- I-substituted NiAl(100) (Al-terminated, one Al → I, site depth 2.9 Å): BEEF-vdW on rescaled rev-vdW-DF2 geometries (remark: the same calculation in rev-vdW-DF2 missed its lab check on pure metals) segregation energy (from the like site 5.7 Å deep, negative if this site is favored) -0.31 eV